DFT results

With r²SCAN+U, we obtain for BaNi₂TiO₆ (P1) a largest atomic moment of 1.68 μB, a magnetisation of 0.14 T and a lead of parallel spins over the best other order of -9 meV per magnetic atom.

Calculations on LiYVO₄ (Pmc2₁) with r²SCAN+U yield a largest atomic moment of 0.75 μB, a magnetisation of 0.00 T and a lead of parallel spins over the best other order of -10 meV per magnetic atom.

Calculations on MnFeIn₂O₆ (Pnma) with r²SCAN+U yield a largest atomic moment of 3.81 μB, a magnetisation of 0.00 T and a lead of parallel spins over the best other order of -164 meV per magnetic atom.

With r²SCAN+U, we obtain for Cu₅CoSc₆O₁₃ (Amm2) a largest atomic moment of 2.73 μB, a magnetisation of 0.00 T and a lead of parallel spins over the best other order of -250 meV per magnetic atom.

Calculations on LaNiInRuO₆ (P4/nmm) with r²SCAN+U (remark: the magnetic order is undecided) yield a largest atomic moment of 1.69 μB, a magnetisation of 0.00 T, a size of the spin polarisation at Fermi level of 0.00 % and a lead of parallel spins over the best other order of 0.0 meV per magnetic atom.

Calculations on CuHfWS4 (Imm2) with r²SCAN yield a largest atomic moment of 0.56 μB, a magnetisation of 0.00 T, a size of the spin polarisation at Fermi level of 0.00 % and a lead of parallel spins over the best other order of -477 meV per magnetic atom.

Calculations on CrVF₈ (P1̄) with r²SCAN+U+rVV10 yield a largest atomic moment of 2.38 μB, a magnetisation of 0.00 T and a lead of parallel spins over the best other order of -6 meV per magnetic atom.

With r²SCAN+rVV10, we obtain for MnTiTe2 (P21/c) a largest atomic moment of 3.83 μB, a magnetisation of 0.00 T and a lead of parallel spins over the best other order of -3.7 meV per magnetic atom.